formula & symmetry & case & theory & remark & smallest-magnitude principal value of the ²⁷Al hyperfine tensor [MHz] & aluminum-27 A-tensor principal value ranked second by magnitude [MHz] & ²⁷Al principal hyperfine constant Aii (largest in magnitude) [MHz] \\
\hline
Si2N2O & Cmc21, No. 36 & Al incorporated on the Si sublattice paired with Al incorporated on the Si sublattice, charge +1, spin 3/2, about C1 symmetry, nucleus: Al with 1 O at 1.68 Å and 3 N at 1.80 to 1.90 Å, part of the defect, 1.86 Å from the atom with the most spin & HSE06 hybrid DFT & the isotropic part lacks core polarization & -14.6 & -15.2 & -15.6 \\
α-Al2O3 & - & C incorporated on the Al sublattice paired with Y incorporated on the Al sublattice, charge +2, spin 1/2, about C1 symmetry, nucleus: Al with 5 O at 1.80 to 1.95 Å, 1.85 Å from the atom with the most spin & HSE06 hybrid DFT & the isotropic part lacks core polarization & -15.1 & -17.6 & -18.0 \\
AlN & - & O incorporated on the N sublattice paired with Y incorporated on the Al sublattice, charge 0, spin 1/2, about C1 symmetry, nucleus: Al with 4 N at 1.87 to 1.90 Å, 3.09 Å from the atom with the most spin & HSE06 hybrid DFT & this charge is never the stable one; the isotropic part lacks core polarization & 28.9 & 29.3 & 33.3 \\
HfZrO4 & Pc, No. 7 & Al incorporated on the Zr sublattice paired with W incorporated on the Hf sublattice, polar orthorhombic phase, Hf and Zr in alternate (001) planes, charge -2, spin 3/2, about C1 symmetry, nucleus: Al with 6 O at 1.87 to 2.08 Å, part of the defect, 3.62 Å from the atom with the most spin & HSE06 hybrid DFT & the isotropic part lacks core polarization & 11.3 & 11.3 & 13.7 \\
hafnon (HfSiO4) & - & Al incorporated on the Si sublattice paired with Al incorporated on the Si sublattice, charge -1, spin 1/2, about Cs symmetry, nucleus: Al with 4 O at 1.70 to 1.81 Å, part of the defect, 1.81 Å from the atom with the most spin & HSE06 hybrid DFT & this charge is never the stable one; the isotropic part lacks core polarization & -18.5 & -22.3 & -23.2 \\